A Ga substitutional on Al paired with a Hf substitutional on Al in α-Al$_2$O$_3$ (charge 0, spin 1/2, about C3 symmetry, nucleus: Al with 6 O at 1.80 to 2.00 Å, 3.79 Å from the atom with the most spin, mean of 3 alike) was studied in HSE06 (remark: this charge is never the stable one; the isotropic part lacks core polarization), where its smallest-magnitude principal value of the ²⁷Al hyperfine tensor equals 10.4 MHz, its ²⁷Al principal hyperfine constant A$_{ii}$ (middle in magnitude) equals 10.9 MHz and its aluminum-27 A-tensor principal value with the largest magnitude equals 13.0 MHz.